Simulation summary

Crystal; Space group; Case; measured; Functional; Remark; Result
Ti2PtPdSi4; Pm; -; -; PBE; -; electronic DOS in a window of about ±0.2 eV centered on the Fermi energy 0.361 states/eV per atom
lithium bromide (Li2Br3); R-3c; under 8 GPa pressure; -; LDA; -; electronic DOS in a window of about ±0.2 eV centered on the Fermi energy 0.858 states/eV per atom
Th-Cd compound ThCd2; P6/mmm; -; -; r2SCAN; doubtful; "electronic DOS in a window of about ±0.2 eV centered on the Fermi energy 0.817 states/eV per atom; average Fermi velocity 4.266 10⁵ m/s"
LiNbO3-type TiFeO3; -; -; TiFeO3 (R-3): ordered moment = 4 μB (for Fe, approximate, neutron diffraction); LDA; not the ground state; "electronic DOS in a window of about ±0.2 eV centered on the Fermi energy 0.537 states/eV per atom; spin polarization near E_F -66.26 %; largest local magnetic moment (spin contribution) 3.480 μ_B"
V-Hf compound VHf; Pm-3m; -; -; PBEsol; not the ground state; "electronic DOS in a window of about ±0.2 eV centered on the Fermi energy 1.621 states/eV per atom; average Fermi velocity 3.287 10⁵ m/s; spin polarization near E_F -16.54 %; VRH shear modulus G 25.29 GPa; VRH-averaged elastic modulus E 70.23 GPa; elastic constant C11 132.1 GPa"
Co-Pt-Ni compound CoPtNi; P3m1; uniaxial [11-20] strain of +0.75%; -; PBEsol; -; "electronic DOS in a window of about ±0.2 eV centered on the Fermi energy 1.167 states/eV per atom; average Fermi velocity 3.281 10⁵ m/s; spin polarization near E_F -70.15 %; largest local magnetic moment (spin contribution) 1.802 μ_B; energy difference ΔE with respect to the unstrained lattice 0.708 meV/atom; uniaxial stress σ (positive in tension) 2.405 GPa"
rock salt ZnS; Fm-3m; -; -; PBEsol; -; "electronic DOS in a window of about ±0.2 eV centered on the Fermi energy 0.249 states/eV per atom; average Fermi velocity 3.600 10⁵ m/s; energy per atom referenced to form 1 in space group P63mc 270.7 meV/atom"
Fe-Ni compound Fe7Ni; C2/m; uniaxial [100] strain of -0.8%; -; PBE; -; "electronic DOS in a window of about ±0.2 eV centered on the Fermi energy 0.896 states/eV per atom; spin polarization near E_F -0.92 %; largest local magnetic moment (spin contribution) 2.538 μ_B; energy difference ΔE with respect to the unstrained lattice 0.704 meV/atom; uniaxial stress σ (positive in tension) -2.174 GPa"
Hf2CN; R-3m; -; -; PBE; -; "electronic DOS in a window of about ±0.2 eV centered on the Fermi energy 0.229 states/eV per atom; average Fermi velocity 8.955 10⁵ m/s"
Ru-Cu compound RuCu; C2/m; -; -; PBEsol; -; "electronic DOS in a window of about ±0.2 eV centered on the Fermi energy 0.801 states/eV per atom; average Fermi velocity 3.403 10⁵ m/s"
HfAg5Sn2; Pmm2; +2% biaxial strain in the (100) plane, other dimensions held; -; r2SCAN; -; "electronic DOS in a window of about ±0.2 eV centered on the Fermi energy 0.369 states/eV per atom; energy difference ΔE with respect to the unstrained lattice 9.040 meV/atom; average in-plane normal stress (+ tensile, − compressive) 3.581 GPa"
titanium tungsten silicide (TiWSi4); F222; -; -; LDA; -; electronic DOS in a window of about ±0.2 eV centered on the Fermi energy 0.341 states/eV per atom
Nb-Ni compound NbNi3; I4/mmm; under 6 GPa pressure; -; revPBE; -; "electronic DOS in a window of about ±0.2 eV centered on the Fermi energy 0.406 states/eV per atom; average Fermi velocity 4.123 10⁵ m/s"
Ta-W compound TaW; Cmmm; biaxially strained by +2.4% in the (001) plane, cell otherwise fixed; -; rev-vdW-DF2; -; "electronic DOS in a window of about ±0.2 eV centered on the Fermi energy 0.772 states/eV per atom; average Fermi velocity 6.208 10⁵ m/s; energy difference ΔE with respect to the unstrained lattice 30.86 meV/atom; average in-plane normal stress (+ tensile, − compressive) 11.53 GPa"
zirconium chromium nitride (ZrCr4N5); I4/mmm; -; -; r2SCAN; -; "electronic DOS in a window of about ±0.2 eV centered on the Fermi energy 0.224 states/eV per atom; spin polarization near E_F 23.13 %; largest local magnetic moment (spin contribution) 2.800 μ_B"
potassium manganese cobalt fluoride (K2MnCoF6); P4/mmm; -; -; LDA; not the ground state; "electronic DOS in a window of about ±0.2 eV centered on the Fermi energy 0.547 states/eV per atom; spin polarization near E_F -71.27 %; largest local magnetic moment (spin contribution) 4.410 μ_B"
Ag-Au-Sn compound Ag5AuSn2; Amm2; -; -; PBEsol; -; electronic DOS in a window of about ±0.2 eV centered on the Fermi energy 0.265 states/eV per atom
corundum-type V2O3; -; uniaxial [0001] strain of +1.5%; unstrained V2O3 (R-3c): ordered moment = 1.2 μB (for V); PBE; doubtful: the run may have ended in a false, metastable or unconverged electronic or spin state; "electronic DOS in a window of about ±0.2 eV centered on the Fermi energy 0.664 states/eV per atom; spin polarization near E_F 37.82 %; largest local magnetic moment (spin contribution) 1.219 μ_B; energy difference ΔE with respect to the unstrained lattice 32.29 meV/atom; uniaxial stress σ (positive in tension) 10.57 GPa"
PtPdGeSi; P2_1/m; biaxially strained by +1% in the (100) plane, cell otherwise fixed; -; TPSS; -; "electronic DOS in a window of about ±0.2 eV centered on the Fermi energy 0.282 states/eV per atom; energy difference ΔE with respect to the unstrained lattice 3.267 meV/atom; average in-plane normal stress (+ tensile, − compressive) 3.268 GPa"
ReSTe; R3m; -; -; r2SCAN+rVV10; -; "electronic DOS in a window of about ±0.2 eV centered on the Fermi energy 0.788 states/eV per atom; average Fermi velocity 2.901 10⁵ m/s"
InBP2; P-4m2; +4.5% (001) biaxial strain; -; PBEsol; -; "electronic DOS in a window of about ±0.2 eV centered on the Fermi energy 0.104 states/eV per atom; energy difference ΔE with respect to the unstrained lattice 33.49 meV/atom; average in-plane normal stress (+ tensile, − compressive) 6.528 GPa"
Ir-Rh-Co compound IrRhCo2; R-3m; -; -; PBEsol; -; "electronic DOS in a window of about ±0.2 eV centered on the Fermi energy 1.482 states/eV per atom; average Fermi velocity 3.400 10⁵ m/s; spin polarization near E_F -17.43 %; largest local magnetic moment (spin contribution) 1.714 μ_B"
manganese cobalt antimonide (MnCoSb4); P2/m; uniaxial [100] strain of +1%; -; PBEsol; -; "electronic DOS in a window of about ±0.2 eV centered on the Fermi energy 0.496 states/eV per atom; spin polarization near E_F -35.25 %; largest local magnetic moment (spin contribution) 2.052 μ_B; energy difference ΔE with respect to the unstrained lattice 0.700 meV/atom; uniaxial stress σ (positive in tension) 1.140 GPa"
AuAg; Pm-3m; -; -; vdW-DF; -; electronic DOS in a window of about ±0.2 eV centered on the Fermi energy 0.268 states/eV per atom